monoclinic VPtS₂Se₂ in P2/m / r2SCAN+rVV10 / mean density of states in a window of roughly ±0.2 eV centred on EF: 0.479 states/eV per atom / spin polarization near EF: 52.70 % / maximum site-projected spin moment: 1.466 μ_B
tetragonal VWO₅ in I4mm / vdW-DF / mean density of states in a window of roughly ±0.2 eV centred on EF: 0.343 states/eV per atom
orthorhombic HfZr₃Se₈ in Amm2 / PBE / direction-averaged hole mass mh (harmonic mean): 0.257 m_e
θ-CuGa₂, under biaxial strain of +4.5% in the (001) plane, other dimensions fixed / LDA (remark: without LO-TO splitting) / highest-frequency Γ mode without LO–TO splitting: 221 cm^-1
orthorhombic CdPb₅S₆ in Cmm2 / PET-OMat-S (machine-learned potential) (remark: doubtful: it includes the strain energy of another functional's geometry) / formation energy from the elements: -0.43 eV per atom
Ti₃SnS₈, 2D sheet / PBEsol / formation energy from the elements: -1.06 eV per atom
WMoFeB2 in Cmmm / revPBE (remark: doubtful: it includes the strain energy of another functional's geometry) / formation energy from the elements: -0.42 eV per atom
monoclinic Ga₄Ge₃ in C2/m / PW91 (remark: doubtful: it includes the strain energy of another functional's geometry) / formation energy from the elements: 0.13 eV per atom
rhombohedral GaScO₃ in R3m / WC / direction-averaged hole mass mh (harmonic mean): 0.652 m_e
trigonal RbLiSO in P3m1, at the lattice parameters of KLiSO / HSE06 / calculated min. direct gap: 1.905 eV
cubic Mg₂Pb in Fm3̄m, at the lattice parameters of Mg₂Sn / PBEsol / polycrystalline shear modulus in the Voigt-Reuss-Hill approximation: 26.87 GPa / Hill-averaged Young's modulus: 67.69 GPa / elastic modulus C11: 77.42 GPa / elastic modulus C12: 31.61 GPa / elastic modulus C44: 29.90 GPa / VRH Poisson's ratio: 0.259; vs experiment: unstrained Mg2Pb (Fm-3m): shear modulus 28.4 GPa (Voigt average from measured stiffnesses), Young's modulus 68.2 GPa, C11 71.7 GPa, C12 22.1 GPa, C44 30.9 GPa, Poisson's ratio 0.21
tetragonal Bi₂LuAlO₆ in P4/mmm / r2SCAN / volume: 12.8 Å^3/atom